Computed values

hexagonal CrC in P6_3/mmc by r2SCAN-L (remark: doubtful: it includes the strain energy of another functional's geometry) => formation enthalpy 0.01 eV atom⁻¹
rhombohedral NiAuAg2 in R3m by PBEsol => formation enthalpy 0.11 eV atom⁻¹
tetragonal VCr2 in I4/mmm by PBEsol => formation enthalpy -0.09 eV atom⁻¹
tetragonal Ni2Al3 in I4/mmm by r²SCAN => formation enthalpy -0.53 eV atom⁻¹; vs observed: Ni2Al3 (P-3m1): formation enthalpy -67.5 kcal/mol (298 K)